DFT (r2SCAN) predicts that AlPdNiIn (F-43m) has a density of 8.616 g/cm³, a mean distance to the nearest neighbour of 2.678 Å, a lattice constant a of 6.185 Å and a mean distance from the Al site to its 8 nearest neighbours of 2.678 Å.

DFT (r2SCAN) gives AgAlS2 (R3m) a density of 4.476 g/cm³, a mean distance to the nearest neighbour of 2.409 Å, a lattice constant a of 3.518 Å, a lattice constant c of 20.67 Å and a shortest distance from Ag to another atom of 2.413 Å. In experiments on AgAlS2 (chalcopyrite, I-42d), the density is 3.94 g/cm³.